## ZB GaAs, substitutional Ag impurity at the Ga site, in the q = -2 charge state
r2SCAN meta-GGA results
remark: such values missed their lab check, which had only other elements; one k-point can split like atoms by about 0.3 eV
initial-state Ga 2p core-level binding-energy shift relative to the perfect crystal, averaged over 11 atoms 4.0 Å from the defect center: -0.58 eV